DFT results

ferroelectric orthorhombic hafnium oxide, La incorporated on the Hf sublattice paired with Ta incorporated on the Hf sublattice, charge -1, spin 1/2, about C1 symmetry, nucleus: Ta with 7 O at 1.94 to 2.26 Å, part of the defect and with the most spin / PBEsol on HSE06 geometries (remark: transition-metal guests' couplings missed their lab check; much of the isotropic part may be the PAW potential's error; the PAW potential made test molecules' isotropic parts too large; the electron may be partly the host's own; the orbital term is left out, and may be large; the isotropic part lacks core polarization) / isotropic hyperfine interaction parameter for tantalum-181: -250 MHz
m-zirconia, N incorporated on the O sublattice paired with Ta incorporated on the Zr sublattice, charge -1, spin 1/2, on the O site with 4 Zr at a mean 2.21 Å, about C1 symmetry, nucleus: Ta with 6 O at 2.06 to 2.26 Å and 1 N at 2.11 Å, part of the defect and with the most spin / DFT-HSE06 (remark: transition-metal guests' couplings missed their lab check; much of the isotropic part may be the PAW potential's error; the PAW potential made test molecules' isotropic parts too large; the orbital term is left out, and may be large; the isotropic part lacks core polarization; in a test radical the isotropic part was over 25% off the all-electron value) / isotropic hyperfine interaction parameter for tantalum-181: -381 MHz
sapphire (alumina), interstitial Ta, charge 0, spin 1/2, about C1 symmetry, nucleus: Ta with 6 O at 2.16 to 2.22 Å and 2 Al at 2.31 Å, part of the defect and with the most spin / DFT-HSE06 (remark: transition-metal guests' couplings missed their lab check; much of the isotropic part may be the PAW potential's error; the PAW potential made test molecules' isotropic parts too large; the orbital term is left out, and may be large; the isotropic part lacks core polarization; in a test radical the isotropic part was over 25% off the all-electron value) / isotropic hyperfine interaction parameter for tantalum-181: -289 MHz